At the ωB97M(2) with measured sublimation enthalpies and rev-vdW-DF2's formation energy of the solid level, the reaction Co(iPr-dad)2(g) + 2 SiH4(g) → CoSi2(s) + 8/3 CH3CCH(g) + 2 CH3CN(g) + C2H4(g) + 2 HCN(g) + 26/3 H2(g) (iPr-dad: 1,4-diisopropyl-1,4-diazabutadiene) (remark: the same calculation in ωB97M-V missed its lab check) shows a ΔrH(298 K) of 8.62 eV.

According to r2SCAN with a full core hole, an O atom (neighbours In at 2.06 Å (which has 6 O), In at 2.09 Å (5 O), In at 2.13 Å (6 O)) in InGaZnO4 (amorphous, quench rate = 3 K/ps) (sample 4, generated by quenching, no defect introduced, smeared by 1 eV, energy axis anchored to the peak position measured for ZnO) (remark: not checked against measurements; a learned potential made the glass) has an O K-edge absorption cross section at the 1st of 3 peaks of 0.85 Mb, a X-ray absorption cross-section σ at the 2nd of 3 O K-edge peaks of 0.84 Mb and an absolute height of the 3rd of 3 oxygen K-edge absorption peaks of 0.44 Mb.

At the scalar-relativistic r2SCAN level, an isolated pair of neutral Fe and Rh atoms (lowest electronic state found) shows a HOMO energy at 2 Å of -4.35 eV.

At the transition-state theory on ωB97M-V//r2SCAN+rVV10 level, bis(2,4-dimethylpentadienyl)ruthenium adsorbed on amorphous SiO2 with 4.1 OH per nm² (1.45 nm² cell) (remark: not checked against measurements; one patch of a glass that a learned potential made; the slab has a lower form) shows a kB T² d ln k_des/dT for molecular desorption at 250 °C of 1.26 eV, a log10 of the rate coefficient for molecular desorption in s⁻¹ at 150 °C of 2.9, a log10 of the rate coefficient for molecular desorption in s⁻¹ at 250 °C of 5.8, a log10 of the rate coefficient for molecular desorption in s⁻¹ at 350 °C of 7.8 and a log10 of the rate coefficient for molecular desorption in s⁻¹ at 450 °C of 9.1.

At the PBE0-D3(BJ)//ωB97X-D3(BJ) level, the gas-phase dissociative electron attachment e⁻ + W(tBu)Cl5 → WCl5 + tBu⁻ (remark: not checked against measurements) shows a minimum energy thermochemically required for the reaction at 0 K of 0.75 eV.

According to rev-vdW-DF2//r2SCAN+rVV10, the reaction Zn (adatom) + Ga (top layer) → Zn (top layer) + Ga (adatom) (incorporation of an adatom) on clean GaN (11-20) (surface supercell of 1.14 nm²) (remark: not checked against measurements) has an E_inc (negative = favorable) of 0.25 eV.

According to ωB97M-V/SMD//B3LYP-D4 with 12 explicit outer waters, the aqueous equilibrium [Ni(H2O)6]²⁺ + NCS⁻ ⇌ [Ni(NCS)(H2O)5]⁺ + H2O (ligand, in any protonation state: thiocyanate) (remark: this method missed its lab check; the method's mean absolute error on like measurements is 1.8 log units) has a log10 K_assoc at T = 25 °C of 4.0 and a standard Gibbs free energy of reaction at 25 °C of -22.9 kJ mol⁻¹.

According to ωB97M-V//ωB97X-D3(BJ), the gas-phase dissociation Ga(vinyl)3⁻ → Ga(vinyl)2 + C2H3⁻ (remark: not checked against measurements) has a 0 K dissociation energy of 3.16 eV.

At the RPBE//rev-vdW-DF2 level, Ir(C2H4)2* dissociation into Ir(C2H4)* and C2H4* on Ir(111) shows a forward barrier Ea,fwd, referenced to the adsorbed reactant of 0.32 eV.

According to B2GP-PLYP-D3(BJ)//ωB97X-D3(BJ), gaseous CH3F (name: fluoromethane) has a VIE of 13.33 eV and a first adiabatic ionization energy of 12.37 eV.

At the RPBE level, a regular Al-O bond near the interface of Al2O3 on cation-terminated In0.5Ga0.5As(001) (1.3 Å into the amorphous Al2O3 from interface 1, the upper cation-terminated (001) face of In0.5Ga0.5As against Al2O3, total charge 0, reaction: among the atoms of Al-O + H2, a step that breaks Ga-O, O-Al, O-Al and H-H and forms Ga-H, In-O and O-H) (remark: one path at one site in one model; a more direct path may be much lower; not checked against measurements) shows a reverse barrier of 0.83 eV.

At the r2SCAN on r2SCAN+rVV10 geometries level, one Ar atom in amorphous-phase AlN (remark: not checked against measurements; a learned potential made the glass; in some cells a lower path may be missing, or one of the path's saddles is unconfirmed, so the barrier may be too low, or counted from a lower form of the glass) shows a median migration energy Em of 5 model cells (deepest site to the peak of the lowest-barrier path across the glass) of 4.94 eV.

According to r2SCAN ΔSCF on r2SCAN+rVV10 geometries, a surface Ni atom (bonded to 6 Al and 4 Ni, and to Si of the adsorbate; 0.1 Å below the adsorbate-free surface's top heavy atom) beside reacted SiH3Cl (split into SiH3 (on Ni) and Cl (on Al and Ni)) on bare NiAl (110) substrate (surface concentration Γ = 1.08 nm⁻²) (remark: its lab check passed, but had no case like this; other products may be lower) has a Ni 2p3/2 core-level binding energy relative to EF (calibrated against one experimental peak) of 853.17 eV, a Ni 2p3/2 BE shift from the substrate signal of 0.30 eV, an initial-state component of the Ni 2p3/2 binding energy shift with respect to the substrate line of 0.24 eV and a Ni 2p3/2 final-state shift vs. the substrate line of 0.06 eV.

According to LAK + Boltzmann transport with a constant mean free path, HfRhSn [P-62m, No. 189] (at the r2SCAN equilibrium geometry) (remark: the same calculation in r2SCAN missed its lab check; so anisotropic that a polycrystal's value can lie far from the mean; numerically unsure, as it hardly conducts in one direction) has an apparent carrier concentration from the magnitude of the mean Hall coefficient at 295 K of 0.117 ×10²² cm⁻³.

According to r2SCAN, a Ga atom (neighbours O at 1.80, 1.84, 1.87 and 1.88 Å; nearest metal Ga at 3.13 Å; 4.11 Å from the defect) at an O vacancy (charge +1; the missing O was bonded to 3 Ga; nearest metals Ga at 1.6 Å, Ga at 2.8 Å, Ga at 2.9 Å, Ga at 3.2 Å and Ga at 3.3 Å) in Ga2O3 with an amorphous structure (remark: not checked against measurements; a learned potential made the glass; this method's Ga and In couplings were 30 to 70% too small in two measured radicals; the isotropic part lacks core polarization; this form is never the stable one in HSE06) has a ⁶⁹Ga Fermi-contact hyperfine constant of 143 MHz, a ⁶⁹Ga principal hyperfine coupling (smallest in magnitude) of 139 MHz, an intermediate-magnitude ⁶⁹Ga A-tensor principal component of 139 MHz and a largest-magnitude principal value of the ⁶⁹Ga hyperfine tensor of 152 MHz.

According to r2SCAN+rVV10, the reaction 1/2 O2(g) → O(surface) on initially bare Ge(100), with buckled dimers (p(2×2)), after adsorbing 9.4 O per nm² (1.28 nm² cell) (remark: this method missed its lab check on metals; a rebuilt layer, which a real surface needn't reach) has a coverage-averaged reaction energy, 0 → this coverage of -2.81 eV and an interval-averaged reaction energy (coverage from 6.2/nm² to the current coverage) of -2.91 eV.

According to transition-state theory on rev-vdW-DF2//r2SCAN+rVV10, the reaction Ru(tmm)(CO)3 → Ru(tmm)(CO)2* + CO (Ru(tmm)(CO)3 = tricarbonyl(trimethylenemethane)ruthenium) on β-Si3N4(0001) with 6.0 OH/nm² and 6.0 NH/nm² (supercell area 1.50 nm², p_gas = 10 Pa) (remark: not checked against measurements; the slab has a lower form; with estimated vibrations) has an EA (Arrhenius) for volatile product desorption at 250 °C of 0.16 eV and a log10 of the desorption rate constant of the gaseous product in s⁻¹ at 250 °C of 12.0.

According to ωB97M-V//ωB97X-D3(BJ), the gas-phase dissociation n-C6H14⁺ → CH3CHCH2CH2CH2CH3⁺ + H (parent molecule: hexane) (remark: not checked against measurements) has a 0 K dissociation energy of 1.19 eV.

According to PBEsol, Al on the Si site at the (011) twin boundary in MnP-type NiSi (GB solute coverage = 1.51 atoms nm⁻²) (remark: not checked against measurements; the solute's site lies off the boundary plane) has a ΔE_seg, most stable site, referenced to the like site in bulk NiSi (negative for binding) of 0.07 eV.

At the binary-encounter-Bethe (BEB) theory on Hartree-Fock orbitals with an ωB97M-V threshold level, gaseous Fe(NO)2 (name: dinitrosyliron) (remark: not checked against measurements; its ionization threshold is unsure; Hartree-Fock's electronic state may differ from DFT's; spin-contaminated) shows a kiz (Maxwellian, Te = 2 eV) of 1.6e-16 m³/s, a kiz (Maxwellian, Te = 3 eV) of 1.2e-15 m³/s, a kiz (Maxwellian, Te = 5 eV) of 8.2e-15 m³/s and a kiz (Maxwellian, Te = 10 eV) of 4.6e-14 m³/s.

According to PBE0-D3(BJ), the gas-phase reaction AlF3 → AlF2 + F has an Al-L bond length in the reactant (L = leaving ligand, bound through F) of 1.629 Å, a total Wiberg-Mayer bond order to the leaving ligand of 0.67, a relaxed force constant of the bond that breaks of 509 N/m, a sum of Bader atomic charges over the leaving ligand in the reactant of -0.86 e and a De (frozen fragment geometries) of 624 kJ mol⁻¹.

At the HSE06 level, O interstitial in an Ru(0001)/amorphous HfO2/Ru(0001) stack (N = 10.5×10¹³ cm⁻², 1.5 Å from the electrode's outermost plane at interface 2) (remark: one site in one model; run without spin) shows an electrons donated by the defect to the electrode (Bader) of -1.01 and a net Bader charge of the O atom of -1.24 e.

According to optB88-vdW//rev-vdW-DF2, atomic C adsorbed on Al-terminated θ-CuAl2(001) (remark: the same calculation in rev-vdW-DF2 missed its lab check) has a formation energy ΔEf with respect to gaseous CH4 and H2 of 1.83 eV.

At the r2SCAN+rVV10 level, bulk PbTiO3 in the tetragonal P4mm phase (at -3% biaxial strain in its (001) plane) (remark: not checked against measurements) shows a spontaneous polarization normal to (001) of 117.7 μC/cm².